{"formula": "monoclinic SrCa2WO6", "sg": "#7", "xc": "r2SCAN meta-GGA", "volume per atom [A^3/atom]": 13}
{"formula": "orthorhombic TlPO4", "sg": "#63", "xc": "DFT (PBEsol)", "magnetization M [μ_B/atom]": 0.0}
{"formula": "orthorhombic Ta4V3W6Al3", "sg": "#25", "xc": "r2SCAN meta-GGA", "volumetric mass density [g/cm^3]": 13.63, "formation energy with respect to competing phases [meV per atom]": 87, "cohesive energy of the solid [eV per atom]": 6.64, "DOS at the Fermi level [per eV per atom]": 0.62}
{"formula": "monoclinic Zr2NiP", "sg": "#11", "xc": "r2SCAN meta-GGA", "E_form [eV per atom]": -1.1}
{"formula": "Cr2ReB", "sg": "Cmcm", "xc": "r2SCAN meta-GGA", "computed bandgap [eV]": 0.0}
{"formula": "monoclinic Hg2AuTe2F", "sg": "#6", "xc": "r2SCAN+D4", "magnetization M [μ_B/atom]": 0.0}
{"formula": "Ni3Bi2S2", "sg": "I213", "xc": "r2SCAN meta-GGA", "volumetric mass density [g/cm^3]": 8.56, "formation energy with respect to competing phases [meV per atom]": -11, "cohesive energy of the solid [eV per atom]": 3.81, "DOS at the Fermi level [per eV per atom]": 0.24, "experimental value": "Ni3Bi2S2 (parkerite, Pmc21): density = 8.4 g/cm³"}
{"formula": "Mg2NbN3", "sg": "C2/m", "xc": "HSE06 hybrid DFT", "E_form [eV per atom]": -1.1}
{"formula": "triclinic SrPdB2O5", "sg": "#1", "xc": "r2SCAN meta-GGA", "magnetization M [μ_B/atom]": 0.0}
{"formula": "orthorhombic YScSe3", "sg": "#62", "xc": "r2SCAN meta-GGA", "bulk modulus B0 [GPa]": 67}
{"formula": "rhombohedral Zn3GaAlSe6", "sg": "#146", "xc": "r2SCANh", "E_form [eV per atom]": -0.9}
{"formula": "SbAs3O2S3", "sg": "P21/m", "xc": "r2SCAN+D4", "magnetization M [μ_B/atom]": 0.0}